[r2SCAN+rVV10] alpha-caesium bifluoride (space group I4/mcm): net magnetic moment μ = 0.0 Bohr magnetons per atom
[r2SCAN+U+rVV10] triclinic HgFe₁₂O₁₃Cl₁₂ (space group P1̄) (remark: the magnetic order is undecided): net magnetic moment μ = 0.3 Bohr magnetons per atom
[DFT-r2SCAN] trigonal PtAg₂ (space group P3̄m1): net magnetic moment μ = 0.0 Bohr magnetons per atom
[r2SCAN+rVV10] trigonal LiWSbO₆ (space group P312): net magnetic moment μ = 0.0 Bohr magnetons per atom
[r2SCAN+rVV10] Ba2Ca(O2)3 (space group Immm): net magnetic moment μ = 0.0 Bohr magnetons per atom
[r2SCAN+rVV10] monoclinic zirconium tritelluride (ZrTe₃) (space group P2₁/m): net magnetic moment μ = 0.0 Bohr magnetons per atom
[DFT-r2SCAN] LaMgAlS4 (space group I222): net magnetic moment μ = 0.0 Bohr magnetons per atom
[r2SCAN+rVV10] trigonal caesium hexafluorohafnate (Cs₂HfF₆) (space group P3̄m1): net magnetic moment μ = 0.0 Bohr magnetons per atom